At the harmonic transition-state theory on optB88-vdW//rev-vdW-DF2 level, the reaction Ni(tmeda)Cl2* → Ni(CH3N(CH3)CH2CHN(CH3)CH3)Cl2* + H* on Ni/Si-terminated NiSi(010) (axes b < a < c) (tmeda: tetramethylethylenediamine) (remark: the same calculation in rev-vdW-DF2 missed its lab check on barriers; the surface itself rearranges; the path may rise further; a lower path, on which other bonds change too, may exist; it probably has a faster way to split; only an estimate, as no saddle converged; further bonds break past the saddle) shows a log10 kf(200 °C) in s⁻¹ of -2.3, a log10 kf(300 °C) in s⁻¹ of 0.4, a log10 kf(400 °C) in s⁻¹ of 2.3, a log10 of the backward rate constant in site⁻¹ s⁻¹ at 300 °C and unit coverages of -0.8 and a log10 of the probability of reaction per surface impingement from the gas at 300 °C of 0.0. According to harmonic transition-state theory on RPBE//rev-vdW-DF2, the reaction SiHCl3* → SiHCl2* + Cl* on Si-terminated PtSi(011) (axes b < a < c) precovered with 3.8 CH2CHCH2 per nm² (1.58 nm² cell) (remark: the barrier may be too high, as the path starts above the reactants' lowest state; the layer rearranges into a higher form than its reference, and a lower one may exist; DFT didn't follow the whole path; the reactant is unbound in this method, so this means little) has a log10 kf(200 °C) in s⁻¹ of -12.2, a log10 kf(300 °C) in s⁻¹ of -8.1 and a log10 kf(400 °C) in s⁻¹ of -5.2. At the harmonic transition-state theory on RPBE//rev-vdW-DF2 level, H abstraction, Mo((CH₃)₃CN)2(N(CH₃)₂)2(ads) → Mo(CH₃C(CH₂)(CH₃)N)((CH₃)₃CN)(N(CH₃)₂)2(ads) + H(ads), on Mo(321) with 7.8 O atoms/nm² preadsorbed (surface cell area 1.67 nm²) (remark: the layer rearranges into a higher form than its reference, and a lower one may exist; it may split as it lands; may be too fast, as any rise to the separated fragments isn't counted; the reactant is unbound in this method, so this means little) shows a log10 kf(200 °C) in s⁻¹ of 4.9, a log10 kf(300 °C) in s⁻¹ of 6.3 and a log10 kf(400 °C) in s⁻¹ of 7.3. At the harmonic transition-state theory on rev-vdW-DF2 level, the reaction Ru(cymene)(tmm)* → Ru(cyclo[C(CH(CH3)2)CHCHC(CH2)CHCH])(tmm)* + H* on Ru(0001) precovered with 7.5 NH per nm² (1.59 nm² cell, cymene: p-cymene, tmm: trimethylenemethane) (remark: this method missed its lab check on clean surfaces' barriers; the layer has a lower arrangement that the search missed; may be too fast, as any rise to the separated fragments isn't counted) shows a log10 kf(200 °C) in s⁻¹ of 6.1, a log10 kf(300 °C) in s⁻¹ of 7.2 and a log10 kf(400 °C) in s⁻¹ of 7.9.